Simulation summary

Formula, System, Method, Remark, Result
an isolated pair of neutral In and Cs atoms, "lowest electronic state found, relative to the separate atoms", scalar-relativistic LDA, not checked against measurements, interaction potential at an internuclear distance of 2.4 Å 1.334 eV; interaction potential at an internuclear distance of 2.6 Å 0.247 eV; interaction potential at an internuclear distance of 2.8 Å -0.293 eV; interaction potential at an internuclear distance of 3 Å -0.522 eV
isolated neutral W–Tl diatomic system, "lowest state found, referenced to the free atoms", scalar-relativistic LDA, "not checked against measurements; lacks spin-orbit coupling, which matters here", interaction potential at an internuclear distance of 2 Å 3.128 eV; interaction potential at an internuclear distance of 2.2 Å -0.256 eV; interaction potential at an internuclear distance of 2.4 Å -1.858 eV; interaction potential at an internuclear distance of 2.6 Å -2.484 eV
isolated neutral Si–Te diatomic system, "lowest state found, referenced to the free atoms", scalar-relativistic ωB97M-V, not checked against measurements, interaction potential at an internuclear distance of 0.6 Å 807.0 eV; interaction potential at an internuclear distance of 0.7 Å 493.1 eV; interaction potential at an internuclear distance of 0.8 Å 301.3 eV; interaction potential at an internuclear distance of 0.9 Å 189.3 eV; interaction potential at an internuclear distance of 1 Å 123.2 eV; interaction potential at an internuclear distance of 1.1 Å 82.33 eV
isolated neutral Al–Cd diatomic system, "lowest state found, referenced to the free atoms", scalar-relativistic r²SCAN, not checked against measurements, interaction potential at an internuclear distance of 1.1 Å 66.65 eV; interaction potential at an internuclear distance of 1.2 Å 43.35 eV; interaction potential at an internuclear distance of 1.3 Å 28.87 eV; interaction potential at an internuclear distance of 1.4 Å 19.62 eV; interaction potential at an internuclear distance of 1.5 Å 13.52 eV; interaction potential at an internuclear distance of 1.6 Å 9.342 eV
isolated neutral Cd–Tl diatomic system, "lowest state found, referenced to the free atoms", scalar-relativistic MP2, "not checked against measurements; lacks spin-orbit coupling, which matters here", interaction potential at an internuclear distance of 1.2 Å 143.4 eV; interaction potential at an internuclear distance of 1.3 Å 93.57 eV; interaction potential at an internuclear distance of 1.4 Å 61.18 eV; interaction potential at an internuclear distance of 1.5 Å 40.20 eV; interaction potential at an internuclear distance of 1.6 Å 26.33 eV; interaction potential at an internuclear distance of 1.8 Å 11.24 eV
isolated neutral Cu–Sn diatomic system, "lowest state found, referenced to the free atoms", scalar-relativistic CCSD(T), not checked against measurements, interaction potential at an internuclear distance of 1.4 Å 24.08 eV; interaction potential at an internuclear distance of 1.5 Å 14.83 eV; interaction potential at an internuclear distance of 1.6 Å 8.851 eV; interaction potential at an internuclear distance of 1.8 Å 2.175 eV; interaction potential at an internuclear distance of 2 Å -0.618 eV; interaction potential at an internuclear distance of 2.2 Å -1.682 eV
isolated neutral Ni–Y diatomic system, "lowest state found, referenced to the free atoms", scalar-relativistic ωB97M-V, not checked against measurements, interaction potential at an internuclear distance of 0.25 Å 11062.3 eV; interaction potential at an internuclear distance of 0.3 Å 7197.8 eV; interaction potential at an internuclear distance of 0.35 Å 4788.8 eV; interaction potential at an internuclear distance of 0.4 Å 3338.1 eV; interaction potential at an internuclear distance of 0.45 Å 2388.4 eV; interaction potential at an internuclear distance of 0.5 Å 1739.3 eV
isolated neutral Al–Sn diatomic system, "lowest state found, referenced to the free atoms", scalar-relativistic ωB97M-V, not checked against measurements; the basis may hold a barely bound electron too tightly, interaction potential at an internuclear distance of 0.4 Å 2315.6 eV
isolated neutral He–Cs diatomic system, "lowest state found, referenced to the free atoms", scalar-relativistic CCSD(T), not checked against measurements, interaction potential at an internuclear distance of 1 Å 33.43 eV; interaction potential at an internuclear distance of 1.1 Å 24.02 eV; interaction potential at an internuclear distance of 1.2 Å 17.59 eV; interaction potential at an internuclear distance of 1.3 Å 12.99 eV; interaction potential at an internuclear distance of 1.4 Å 9.594 eV; interaction potential at an internuclear distance of 1.5 Å 7.058 eV
an isolated pair of neutral C and W atoms, "lowest electronic state found, relative to the separate atoms", scalar-relativistic r²SCAN, not checked against measurements, interaction potential at an internuclear distance of 0.2 Å 7058.3 eV; interaction potential at an internuclear distance of 0.25 Å 4297.5 eV; interaction potential at an internuclear distance of 0.3 Å 2800.3 eV; interaction potential at an internuclear distance of 0.35 Å 1889.9 eV; interaction potential at an internuclear distance of 0.4 Å 1307.1 eV; interaction potential at an internuclear distance of 0.45 Å 927.4 eV
isolated neutral Sn–Ir diatomic system, "lowest state found, referenced to the free atoms", scalar-relativistic PBE0, not checked against measurements, interaction potential at an internuclear distance of 0.4 Å 8394.4 eV; interaction potential at an internuclear distance of 0.45 Å 5828.2 eV; interaction potential at an internuclear distance of 0.5 Å 4180.3 eV; interaction potential at an internuclear distance of 0.6 Å 2305.7 eV; interaction potential at an internuclear distance of 0.7 Å 1323.1 eV; interaction potential at an internuclear distance of 0.8 Å 779.4 eV
isolated neutral F–Zn diatomic system, "lowest state found, referenced to the free atoms", scalar-relativistic r²SCAN, not checked against measurements, interaction potential at an internuclear distance of 1 Å 34.88 eV; interaction potential at an internuclear distance of 1.1 Å 18.61 eV; interaction potential at an internuclear distance of 1.2 Å 8.851 eV; interaction potential at an internuclear distance of 1.3 Å 3.129 eV; interaction potential at an internuclear distance of 1.4 Å -0.130 eV; interaction potential at an internuclear distance of 1.5 Å -1.903 eV
isolated neutral C–Cl diatomic system, "lowest state found, referenced to the free atoms", scalar-relativistic PBE0, not checked against measurements, interaction potential at an internuclear distance of 1.4 Å -3.161 eV
an isolated pair of neutral H and Ag atoms, "lowest electronic state found, relative to the separate atoms", scalar-relativistic LDA, not checked against measurements, interaction potential at an internuclear distance of 0.6 Å 55.98 eV; interaction potential at an internuclear distance of 0.7 Å 30.48 eV; interaction potential at an internuclear distance of 0.8 Å 16.49 eV; interaction potential at an internuclear distance of 0.9 Å 8.418 eV; interaction potential at an internuclear distance of 1 Å 3.600 eV; interaction potential at an internuclear distance of 1.1 Å 0.684 eV
isolated neutral Be–Si diatomic system, "lowest state found, referenced to the free atoms", scalar-relativistic r²SCAN, not checked against measurements, interaction potential at an internuclear distance of 1.2 Å 10.91 eV; interaction potential at an internuclear distance of 1.3 Å 7.136 eV; interaction potential at an internuclear distance of 1.4 Å 4.392 eV; interaction potential at an internuclear distance of 1.5 Å 2.159 eV; interaction potential at an internuclear distance of 1.6 Å 0.534 eV; interaction potential at an internuclear distance of 1.8 Å -1.221 eV
isolated neutral He–Mo diatomic system, "lowest state found, referenced to the free atoms", scalar-relativistic CCSD(T), not checked against measurements, interaction potential at an internuclear distance of 0.07 Å 9956.3 eV; interaction potential at an internuclear distance of 0.1 Å 5812.9 eV; interaction potential at an internuclear distance of 0.125 Å 4023.2 eV; interaction potential at an internuclear distance of 0.15 Å 2914.8 eV; interaction potential at an internuclear distance of 0.2 Å 1698.8 eV; interaction potential at an internuclear distance of 0.25 Å 1101.9 eV
isolated neutral He–Al diatomic system, "lowest state found, referenced to the free atoms", scalar-relativistic LDA, not checked against measurements, interaction potential at an internuclear distance of 2 Å 0.255 eV; interaction potential at an internuclear distance of 2.2 Å 0.108 eV; interaction potential at an internuclear distance of 2.4 Å 0.030 eV; interaction potential at an internuclear distance of 2.6 Å -0.008 eV; interaction potential at an internuclear distance of 2.8 Å -0.023 eV
isolated neutral Mg–Mn diatomic system, "lowest state found, referenced to the free atoms", scalar-relativistic PBE0, not checked against measurements, interaction potential at an internuclear distance of 0.45 Å 842.2 eV; interaction potential at an internuclear distance of 0.5 Å 616.8 eV; interaction potential at an internuclear distance of 0.6 Å 358.0 eV; interaction potential at an internuclear distance of 0.7 Å 225.8 eV; interaction potential at an internuclear distance of 0.8 Å 147.7 eV; interaction potential at an internuclear distance of 0.9 Å 95.97 eV
isolated neutral Te–I diatomic system, "lowest state found, referenced to the free atoms", scalar-relativistic LDA, not checked against measurements, interaction potential at an internuclear distance of 2.4 Å -2.651 eV
an isolated pair of neutral Si and Co atoms, "lowest electronic state found, relative to the separate atoms", scalar-relativistic CCSD(T), "not checked against measurements; less sure, as one determinant describes the pair poorly", interaction potential at an internuclear distance of 1.8 Å -1.405 eV; interaction potential at an internuclear distance of 2 Å -2.108 eV
isolated neutral Ge–Y diatomic system, "lowest state found, referenced to the free atoms", scalar-relativistic CCSD(T), not checked against measurements, interaction potential at an internuclear distance of 0.4 Å 3760.3 eV; interaction potential at an internuclear distance of 0.45 Å 2681.7 eV; interaction potential at an internuclear distance of 0.5 Å 1978.5 eV; interaction potential at an internuclear distance of 0.6 Å 1089.4 eV; interaction potential at an internuclear distance of 0.7 Å 606.7 eV; interaction potential at an internuclear distance of 0.8 Å 362.7 eV
isolated neutral Tc–Lu diatomic system, "lowest state found, referenced to the free atoms", scalar-relativistic MP2, not checked against measurements, interaction potential at an internuclear distance of 0.9 Å 339.8 eV; interaction potential at an internuclear distance of 1 Å 198.9 eV; interaction potential at an internuclear distance of 1.1 Å 117.0 eV; interaction potential at an internuclear distance of 1.2 Å 68.37 eV; interaction potential at an internuclear distance of 2 Å -3.145 eV
isolated neutral I–W diatomic system, "lowest state found, referenced to the free atoms", scalar-relativistic PBE0, not checked against measurements, interaction potential at an internuclear distance of 0.4 Å 8442.6 eV; interaction potential at an internuclear distance of 0.45 Å 5839.8 eV; interaction potential at an internuclear distance of 0.5 Å 4175.4 eV; interaction potential at an internuclear distance of 0.6 Å 2292.8 eV; interaction potential at an internuclear distance of 0.7 Å 1315.1 eV; interaction potential at an internuclear distance of 0.8 Å 780.1 eV
an isolated pair of neutral O and Ga atoms, "lowest electronic state found, relative to the separate atoms", scalar-relativistic Hartree-Fock, not checked against measurements, interaction potential at an internuclear distance of 0.9 Å 59.54 eV; interaction potential at an internuclear distance of 1 Å 34.91 eV; interaction potential at an internuclear distance of 1.1 Å 19.39 eV; interaction potential at an internuclear distance of 1.2 Å 9.836 eV; interaction potential at an internuclear distance of 1.3 Å 4.230 eV; interaction potential at an internuclear distance of 1.4 Å 1.144 eV